Calculated properties

| formula | theory | work of separation [J/m²] | shortest distance across [Å] | interface dipole [eV] |
|---|---|---|---|---|
| tetragonal Ga2AsP (001) [zincblende (100)] with a cubic NaCl (100) overlayer | r2SCAN+rVV10 | 0.456 | 2.91 | -1.19 |